Calculated properties

At the r2SCAN level, S at a Σ = 5 (001) twist boundary in fcc Cu (Γ = 1/0.64 atoms/nm²) (remark: only its sign was checked against measurements) shows a Rice-Wang change in the work of separation per solute atom (negative if embrittling) (solute left where the cleavage finds it) of -1.58 eV and a change in the work of separation per area (solute left where the cleavage finds it) of -0.40 J/m².
At the RPBE level, Cu at the Σ11 (113)[1-10] symmetric tilt grain boundary of fcc Ir (Γ = 1/0.86 atoms/nm²) (remark: only its sign in r2SCAN was checked against measurements) shows a Rice-Wang change in the work of separation per solute atom (negative if embrittling) (solute left where the cleavage finds it) of -0.56 eV.
According to PBEsol, O at the Ru/TiN coincidence phase boundary, (0001) plane of Ru against the N-terminated (111) plane of TiN (one impurity atom per 1.01 nm², near-coincidence match of 16:13 surface cells, in-plane rotation 13.9°, misfit accommodated by straining TiN 0.3% and 0.3%) (remark: the same calculation in r2SCAN missed its lab check; an idealized interface, with no sites tried inside the TiN) has a Rice-Wang change in the work of separation per solute atom (negative if embrittling) (solute on the TiN fracture surface) of 0.40 eV.
According to RPBE, Zn at the coincidence interface of Rh(111) with β-Si3N4(0001) (one solute atom per 1.56 nm², matched at 25:3 surface cells, rotated by 30°, Si3N4 strained by 2% and 2%) (remark: the same calculation in r2SCAN missed its lab check; an idealized interface, with no sites tried inside the Si3N4; includes a transfer of charge that parted faces wouldn't have) has a Rice-Wang change in the work of separation per solute atom (negative if embrittling) (solute on the Si3N4 fracture surface) of 0.77 eV.
At the PBEsol level, sulfur at the coincidence interface of copper (111) with silicon-terminated 3C-SiC(111) (one impurity atom per 0.72 nm², near-coincidence match of 13:9 surface cells, in-plane rotation 13.9°, misfit accommodated by straining SiC -1.4% and -1.4%) (remark: the same calculation in r2SCAN missed its lab check; an idealized interface, with no sites tried inside the SiC; the conductor would break within itself first) shows a Rice-Wang change in the work of separation per solute atom (negative if embrittling) (solute on the Cu fracture surface) of -0.82 eV.
At the PBEsol level, Ta solute at the Σ13 (431)/[-111] symmetrical tilt grain boundary of bcc Mo (Γ = 1/1.01 atoms/nm²) (remark: only its sign in r2SCAN was checked against measurements) shows a Rice-Wang change in the work of separation per solute atom (negative if embrittling) (solute left where the cleavage finds it) of 0.20 eV.
According to r2SCAN, interstitial O at the metastable form of the Σ5 (310)[001] symmetric tilt grain boundary in θ-CuAl2 (Γ = 1/0.91 atoms/nm²) (remark: not checked against measurements; a lower structure may exist) has a Rice-Wang change in the work of separation per solute atom (negative if embrittling) (solute left where the cleavage finds it) of 0.12 eV, a change in the work of separation per area (solute left where the cleavage finds it) of 0.02 J/m² and a free-surface segregation energy from an interstitial site in bulk CuAl2 (negative if bound) (solute left where the cleavage finds it) of -0.23 eV.
At the RPBE level, MnP-type NiSi with Al substituted on Ni sites at the (011) twin boundary (Γ = 1/0.66 atoms/nm²) (remark: not checked against measurements) shows a Rice-Wang change in the work of separation per solute atom (negative if embrittling) (solute at its most stable site on either fracture surface) of -0.61 eV.
According to r2SCAN, silicon on Ru sites in the RuAl(110) / Ta-terminated WC-type TaN(0001) coincidence interface (one impurity atom per 1.51 nm², near-coincidence match of 6:10 surface cells, in-plane rotation 24.7°, misfit accommodated by straining TaN 1.6% and -0.5%) (remark: this method missed its lab check; an idealized interface, with no sites tried inside the TaN; a lower, rearranged form isn't counted; the host has moments that may be an artifact; the conductor would break within itself first) has a Rice-Wang change in the work of separation per solute atom (negative if embrittling) (solute on the TaN fracture surface) of -0.55 eV and a change in the work of separation per area (solute on the TaN fracture surface) of -0.06 J/m².
According to PBEsol, Co impurity at the (10-13) symmetric tilt boundary with [1-210] tilt axis in hexagonal close-packed Ru (Γ = 1/0.67 atoms/nm²) (remark: only its sign in r2SCAN was checked against measurements) has a Rice-Wang change in the work of separation per solute atom (negative if embrittling) (solute left where the cleavage finds it) of -0.12 eV.
According to r2SCAN, S segregated to the coincidence interface between Mo(001) and TiN(001) (one impurity atom per 0.79 nm², near-coincidence match of 8:9 surface cells, in-plane rotation 45°, misfit accommodated by straining TiN -0.7% and -0.7%) (remark: this method missed its lab check; an idealized interface, with no sites tried inside the TiN) has a Rice-Wang change in the work of separation per solute atom (negative if embrittling) (solute on the Mo fracture surface) of -2.79 eV and a change in the work of separation per area (solute on the Mo fracture surface) of -0.56 J/m².
At the PBEsol level, interstitial N at the coincidence interface of C54 TiSi2(001) with Si-terminated 3C-SiC(111) (1 solute per 0.59 nm², 3:7 surface-cell coincidence, twist 10.7°, SiC strain 1.6% and 1%, axes set so that a < b < c) (remark: the same calculation in r2SCAN missed its lab check; an idealized interface, with no sites tried inside the SiC; includes a transfer of charge that parted faces wouldn't have) shows a Rice-Wang change in the work of separation per solute atom (negative if embrittling) (solute on the SiC fracture surface) of 0.25 eV.
According to PBEsol, substitutional Cu at the Ni site of the Σ5 (310)[001] symmetric tilt grain boundary in CsCl-type NiAl (Γ = 1/0.78 atoms/nm²) (remark: not checked against measurements) has a Rice-Wang change in the work of separation per solute atom (negative if embrittling) (solute at its most stable site on either fracture surface) of -0.50 eV.
According to r2SCAN, Si segregated at the Σ9 (114)[1-10] symmetric tilt grain boundary in fcc Rh (Γ = 1/1.23 atoms/nm²) (remark: only its sign was checked against measurements; the host has moments that may be an artifact; the fracture surfaces are metastable) has a Rice-Wang change in the work of separation per solute atom (negative if embrittling) (solute left where the cleavage finds it) of -0.51 eV and a change in the work of separation per area (solute left where the cleavage finds it) of -0.07 J/m².
At the r2SCAN level, Sb substituting for Si at the (103)[010] symmetric tilt grain boundary in C11b WSi2 (one solute atom per 1.00 nm²) (remark: not checked against measurements) shows a Rice-Wang change in the work of separation per solute atom (negative if embrittling) (solute at its most stable site on either fracture surface) of -2.48 eV, a change in the work of separation per area (solute at its most stable site on either fracture surface) of -0.40 J/m² and a free-surface segregation energy from a substitutional site in bulk WSi2 (negative if bound) (solute at its most stable site on either fracture surface) of -2.92 eV.
According to PBEsol, Ag_Ti at the (011) twin boundary in C54 TiSi2 (solute coverage of one atom per 1.13 nm², a < b < c setting) (remark: not checked against measurements; the fracture surfaces are metastable) has a Rice-Wang change in the work of separation per solute atom (negative if embrittling) (solute at its most stable site on either fracture surface) of -1.83 eV.
At the r2SCAN level, interstitial F at the Σ11 (113)[1-10] symmetric tilt grain boundary in L12 Al3Sc (Γ = 1/1.11 atoms/nm²) (remark: not checked against measurements) shows a Rice-Wang change in the work of separation per solute atom (negative if embrittling) (solute left where the cleavage finds it) of -1.51 eV, a change in the work of separation per area (solute left where the cleavage finds it) of -0.22 J/m² and a free-surface segregation energy from an interstitial site in bulk Al3Sc (negative if bound) (solute left where the cleavage finds it) of -2.84 eV.
At the RPBE level, interstitial O at the Σ3 (111)[1-10] symmetric tilt grain boundary in fluorite NiSi2 (one solute atom per 0.88 nm²) (remark: not checked against measurements) shows a Rice-Wang change in the work of separation per solute atom (negative if embrittling) (solute at its most stable site on either fracture surface) of 0.14 eV.
According to PBEsol, Sn substitution for Co at the Σ11 (113)[1-10] symmetric tilt GB in fluorite CoSi2 (Γ = 1/0.94 atoms/nm²) (remark: not checked against measurements; the fracture surfaces are metastable) has a Rice-Wang change in the work of separation per solute atom (negative if embrittling) (solute left where the cleavage finds it) of -2.84 eV.
According to RPBE, B substituting for Si at the coincidence interface of B20 CoSi(001) with Ti-terminated TiN(111) (one solute atom per 1.15 nm², matched at 6:15 surface cells, rotated by 0°, TiN strained by 1.5% and -2.4%) (remark: the same calculation in r2SCAN missed its lab check; an idealized interface, with no sites tried inside the TiN; the interface was relaxed in a higher electronic state; the conductor would break within itself first) has a Rice-Wang change in the work of separation per solute atom (negative if embrittling) (solute on the TiN fracture surface) of 2.43 eV.
According to r2SCAN, Cl substituting for Al at the coincidence interface of IrAl(110) with Ta-terminated WC-type TaN(0001) (one solute atom per 1.14 nm², matched at 9:16 surface cells, rotated by 5.9°, TaN strained by -0.4% and -4.2%) (remark: this method missed its lab check; an idealized interface, with no sites tried inside the TaN; the host has moments that may be an artifact; the conductor would break within itself first) has a Rice-Wang change in the work of separation per solute atom (negative if embrittling) (solute on the IrAl fracture surface) of -2.25 eV and a change in the work of separation per area (solute on the IrAl fracture surface) of -0.32 J/m².
At the r2SCAN level, S→Al substitution (S in place of Al) at the Σ3 (111)[1-10] symmetric tilt GB in CsCl-structure IrAl (Γ = 1/0.62 atoms/nm²) (remark: not checked against measurements; the fracture surfaces are metastable) shows a Rice-Wang change in the work of separation per solute atom (negative if embrittling) (solute at its most stable site on either fracture surface) of -3.15 eV, a change in the work of separation per area (solute at its most stable site on either fracture surface) of -0.81 J/m² and a free-surface segregation energy from a substitutional site in bulk IrAl (negative if bound) (solute at its most stable site on either fracture surface) of -5.38 eV.
At the PBEsol level, interstitial C at the coincidence interface of B20 CoSi(001) with Ti(0001) (1.15 nm² of interface per solute atom, supercell with 6:15 surface cells, rotation angle 0°, in-plane strains in Ti of 3.4% and -0.5%) (remark: the same calculation in r2SCAN missed its lab check; an idealized interface, with no sites tried inside the Ti; the partner has distorted; the interface was relaxed in a higher electronic state; a lower, rearranged form isn't counted; the conductor would break within itself first) shows a Rice-Wang change in the work of separation per solute atom (negative if embrittling) (solute on the Ti fracture surface) of 0.17 eV.
At the RPBE level, Al replacing Mo at the (114)[1-10] STGB in C11b MoSi2 (Γ = 1/0.81 atoms/nm²) (remark: not checked against measurements; the fracture surfaces are metastable) shows a Rice-Wang change in the work of separation per solute atom (negative if embrittling) (solute at its most stable site on either fracture surface) of -2.00 eV.
According to RPBE, interfacial P at coincident Mo(110)/Ru(0001) (1.05 nm² of interface per solute atom, supercell with 15:16 surface cells, rotation angle 24.7°, in-plane strains in Ru of 3% and 0.9%) (remark: the same calculation in r2SCAN missed its lab check; an idealized interface, with no sites tried inside the Ru) has a Rice-Wang change in the work of separation per solute atom (negative if embrittling) (solute on the Mo fracture surface) of -1.27 eV.
At the RPBE level, interstitial F at the metastable form of the coincidence interface of RuAl(110) with O-terminated α-quartz SiO2(0001) (one impurity atom per 1.26 nm², near-coincidence match of 10:6 surface cells, in-plane rotation 0°, misfit accommodated by straining SiO2 1.1% and -1%) (remark: the same calculation in r2SCAN missed its lab check; an idealized interface, with no sites tried inside the SiO2; the partner has distorted; the clean interface may be only metastable; the host has moments that may be an artifact; the interface was relaxed in a higher electronic state; the conductor would break within itself first; the fracture surfaces are metastable; the bare oxygen-rich face may have a lower form) shows a Rice-Wang change in the work of separation per solute atom (negative if embrittling) (solute on the RuAl fracture surface) of -0.82 eV.
According to PBEsol, interstitial H at the coincidence interface of tetragonal MoSi2(110) with Ta-terminated WC-type TaN(0001) (one solute atom per 0.71 nm², matched at 4:9 surface cells, rotated by 0.1°, TaN strained by 2.8% and 2.5%) (remark: the same calculation in r2SCAN missed its lab check; an idealized interface, with no sites tried inside the TaN; the conductor would break within itself first) has a Rice-Wang change in the work of separation per solute atom (negative if embrittling) (solute on the MoSi2 fracture surface) of -0.36 eV.
According to r2SCAN, C solute at the coincidence interface between Ru(0001) and Ti(0001) (1.01 nm² of interface per solute atom, supercell with 16:13 surface cells, rotation angle 13.9°, in-plane strains in Ti of 2.2% and 2.2%) (remark: this method missed its lab check; an idealized interface, with no sites tried inside the Ti; a lower, rearranged form isn't counted; the conductor would break within itself first) has a Rice-Wang change in the work of separation per solute atom (negative if embrittling) (solute on the Ru fracture surface) of 0.35 eV and a change in the work of separation per area (solute on the Ru fracture surface) of 0.06 J/m².
At the r2SCAN level, Cl-segregated Cu(111)/wz-AlN(000-1) coincidence interface, N-terminated (one impurity atom per 0.72 nm², near-coincidence match of 13:9 surface cells, in-plane rotation 13.9°, misfit accommodated by straining AlN -2.2% and -2.2%) (remark: this method missed its lab check; an idealized interface, with no sites tried inside the AlN; the fracture surfaces are metastable; the conductor would break within itself first) shows a Rice-Wang change in the work of separation per solute atom (negative if embrittling) (solute on the Cu fracture surface) of -2.69 eV and a change in the work of separation per area (solute on the Cu fracture surface) of -0.60 J/m².
According to PBEsol, interstitial H at the coincidence interface of Al3Sc(111) with Si-terminated 3C-SiC(111) (one impurity atom per 1.16 nm², near-coincidence match of 4:13 surface cells, in-plane rotation 13.9°, misfit accommodated by straining SiC 4.1% and 4.1%) (remark: the same calculation in r2SCAN missed its lab check; an idealized interface, with no sites tried inside the SiC; the conductor would break within itself first; includes a transfer of charge that parted faces wouldn't have) has a Rice-Wang change in the work of separation per solute atom (negative if embrittling) (solute on the SiC fracture surface) of -1.37 eV.
According to PBEsol, O at the Σ5 (310)[001] symmetric tilt grain boundary in fcc Al (one solute atom per 1.01 nm²) (remark: only its sign in r2SCAN was checked against measurements) has a Rice-Wang change in the work of separation per solute atom (negative if embrittling) (solute left where the cleavage finds it) of 0.00 eV.
According to PBEsol, Cl substituting for Mo at the coincidence interface of tetragonal MoSi2(110) with bcc Ta(110) (1.06 nm² of interface per solute atom, supercell with 3:7 surface cells, rotation angle 24.7°, in-plane strains in Ta of 1.4% and -3.1%) (remark: the same calculation in r2SCAN missed its lab check; an idealized interface, with no sites tried inside the Ta; a lower, rearranged form isn't counted; the conductor would break within itself first) has a Rice-Wang change in the work of separation per solute atom (negative if embrittling) (solute on the MoSi2 fracture surface) of -3.56 eV.